formula & symmetry & system & theory & remark & formation energy [eV] \\
\hline
cubic BaPtGa & P2$_{1}$3 & point defect Ba$_\text{i}$ (q = 0), 24-atom supercell, elemental reference states & DFT-PBEsol & - & 1.64 \\
cubic Mg$_{7}$TiH$_{16}$ & Fm$\bar{3}$m & point defect V$_\text{Mg}$ (q = 0) (site 1 of 2), 24-atom supercell, elemental reference states & LAK & doubtful: it includes the strain energy of another functional's geometry & 1.77 \\
monoclinic Ga$_{2}$Al$_{4}$N$_{5}$As & Cm & point defect Al$_\text{Ga}$ (q = 0) (next to 4 N), 24-atom supercell, elemental reference states & OFR2 & doubtful: it includes the strain energy of another functional's geometry & -1.60 \\
hexagonal UPtAl & P$\bar{6}$2m & point defect U$_\text{Pt}$ (q = 0) (next to 3 Al and 6 U), 27-atom supercell, elemental reference states & DFT (r2SCAN) & doubtful: it includes the strain energy of another functional's geometry & 3.28 \\